Computed values

vacuum-separated HfO₂ (001) slab containing 6 cation planes and constructed from the non-centrosymmetric orthorhombic structure (space group Pca2_1), polar axis c, at -1.5% biaxial strain, bare, faces named by its polarization as cut
functional: one-shot HSE06 on r2SCAN+rVV10 orbitals and geometries
remark: not checked against measurements
energy of the equally strained crystal that it was cut from relative to the bulk monoclinic (P21/c) phase without strain: 98.1 meV per cation